Simulation summary

1. methanol adsorbed on clean Pd(111), adsorbed without dissociation, 0.95/nm²: rev-vdW-DF2 (remark: the same calculation in r2SCAN+rVV10 missed its lab check) ΔE_ads (negative means binding) -0.54 eV